NiVGe (space group I4/mmm), lattice parameters set to TiVGe values; r2SCAN; average nearest-neighbour interatomic distance 2.541 angstrom; average Ni-site bond length (5 nearest neighbors) 2.582 angstrom
Co$_{2}$Pt$_{2}$NiAl$_{5}$ (space group Amm2); MACE-MPA-0 (machine-learned potential); V/N 13.0 A^3/atom
TaNb3As4Se4 (space group C2), at 10 GPa; r2SCAN+SOC; electronic density of states near the Fermi level (within about 0.4 eV) 0.547 states/eV per atom
Ru4Cu (space group Immm), +1.2% biaxial strain in the (001) plane; PET-OMat-S (machine-learned potential); strain energy 5.776 meV per atom; ⟨σ$_{∥}$⟩ (tension positive) 5.533 GPa
A15 V$_{3}$Ni, -2% [111] uniaxial strain; PET-OMAD-S (machine-learned potential); strain energy 3.580 meV per atom; longitudinal stress in uniaxial tension (+) or compression (−) -4.631 GPa
TiMoHf₂O₈ (space group No. 21); r2SCAN; E$_{form}$ -3.24 eV per atom
β-stannous sulfide; SCAN; median optical excitation energy 2.779 eV
TaMo4Se10 (space group P1), at 3 GPa; r2SCAN+D3(BJ); electronic density of states near the Fermi level (within about 0.4 eV) 0.304 states/eV per atom